Simulation summary

alpha-cristobalite SiO₂ (101) surface carrying 4.9 × 10¹⁴ single silanols/cm², band of the rock of CH3 bonded to Si (mixed with the antisymmetric Si-C stretch of CH3 bonded to Si; the 2nd highest in wavenumber of 3 such; 2 modes per cell) at the reacting site before the step O-SiMe3* + ZnEt2 → O-ZnEt* + SiMe3Et (earlier: SiMe3(NMe2) binds at O-H and loses NMe2 as HNMe2), computational cell 1.6 nm² in area
functional: r2SCAN+rVV10
remark: such values missed their lab check in r2SCAN+rVV10
harmonic wavenumber (intensity-weighted mean): 763 cm-1
harmonic wavenumber with D in place of H: 621 cm-1